rev-vdW-DF2 predicts that the band of the Si-O stretch of OH bonded to Hf and Si (one mode per cell) at the reacting site before the step O-HfCl3* + H2S → O-HfCl2(SH)* + HCl (earlier: HfCl4 binds at O-H and loses Cl as HCl) on α-cristobalite SiO2(101) with a single-silanol density of 4.9 nm⁻² (cell covering 1.6 square nanometres) has a bond length averaged over the stretching bonds of 1.688 Å.